{"formula": "ScRhCuSi2", "sg": "I-4m2", "xc": "r2SCAN", "length of lattice vector a [Å]": 3.863, "cell length c [Å]": 10.02}